* α-cristobalite SiO2(101) with 4.9 Q³ silanols/nm², surface O atom (bonded to H and Si, and to Ga of the adsorbate; donating an H bond to O; 0.1 Å below the adsorbate-free surface's top heavy atom) beside the adsorbed product of the step O-H* + GaMe3 → O-GaMe2* + CH4, at a coverage of 0.61/nm²: HSE06 ΔSCF on r2SCAN+rVV10 geometries (remark: its lab check passed, but had no case like this; the product may have lower forms) O 1s XPS peak position on a binding-energy scale zeroed at the adsorbate-free surface's vacuum level and calibrated with one measured line 539.16 eV, XPS chemical shift of O 1s from the substrate component 1.20 eV
* OH-terminated amorphous Al2O3 (7.2 OH nm⁻²), surface O atom (bonded to H and Al, and to Al of the adsorbate; 0.5 Å below the adsorbate-free surface's top heavy atom) beside intact adsorbed AlEt3, at a coverage of 0.90/nm²: r2SCAN ΔSCF on r2SCAN+rVV10 geometries (remark: its lab check passed, but had no case like this; one small patch, and a learned potential made the glass; the surface is metastable, as it has a lower form) O 1s XPS peak position on a binding-energy scale zeroed at the adsorbate-free surface's vacuum level and calibrated with one measured line 537.37 eV, XPS chemical shift of O 1s from the substrate component 1.34 eV, initial-state contribution to the O 1s core-level shift relative to the substrate peak 0.65 eV, O 1s final-state shift vs. the substrate line 0.69 eV